| Compound | Case | Functional | Remark | Result |
|---|---|---|---|---|
| Ru(Me-amd)2(CO)2 adsorbed on Ru(10-15) precovered with 5.9 Si per nm² | 1.69 nm² cell, Me-amd: N,N'-dimethylacetamidinate | RPBE//rev-vdW-DF2 | the same calculation in rev-vdW-DF2 missed its lab check on clean surfaces; an adsorbed state may be short-lived | ΔE_ads (negative for stable adsorption) 0.29 eV |
| H₂O on Mo(321) with 6.3 preadsorbed I atoms per nm² | lateral cell area: 1.11 nm² | rev-vdW-DF2 | this method missed its lab check on clean surfaces | ΔE_ads (negative for stable adsorption) -0.61 eV; adsorption energy relative to that on the clean surface (positive = destabilized) 0.25 eV |
| AlH₂I on the Al-terminated (110) surface of D0₂₃ ZrAl₃ | - | RPBE//rev-vdW-DF2 | the same calculation in rev-vdW-DF2 missed its lab check | ΔE_ads (negative for stable adsorption) -1.77 eV; formation energy relative to Al(s), HI(g) and H₂(g) -1.89 eV |
| CH₄* on Al/Cu-terminated θ-CuAl₂(101) | - | RPBE//rev-vdW-DF2 | the same calculation in rev-vdW-DF2 missed its lab check | ΔE_ads (negative for stable adsorption) 0.05 eV |